Simulation summary

Al(CH3)ClF(ads) on IrAl(110) with Al/Ir termination
functional: r2SCAN+rVV10//rev-vdW-DF2
remark: the same calculation in rev-vdW-DF2 missed its lab check on binding energies
harmonic free energy of adsorption at 10 Pa (200 °C): -0.97 eV
harmonic free energy of adsorption at 10 Pa (300 °C): -0.69 eV
harmonic free energy of adsorption at 10 Pa (400 °C): -0.41 eV